Computed values

LaY₄Se₅ (space group R3̄m) was studied in r2SCAN, where its formation energy per atom equals -2.1 eV/atom.

a (101)-oriented PtAu₅Ag₄ surface (space group P4/mmm) (11.3 Å thick) was studied in N12 (remark: doubtful), where its electronic density of states near the Fermi level (within about 0.2 eV) equals 0.419 states/eV per atom.

Cl substituting for Se (site 2 of 2) in In5Se6 (space group C2/m) (5.56% Cl) was studied in HSE06, where its electronic density of states near the Fermi level (within about 0.4 eV) equals 0.163 states/eV per atom.

a (110)-oriented Zr₈N₂O₃ surface (space group C2/m) (11.0 Å thick) was studied in HSE03, where its electronic density of states near the Fermi level (within about 0.2 eV) equals 0.521 states/eV per atom.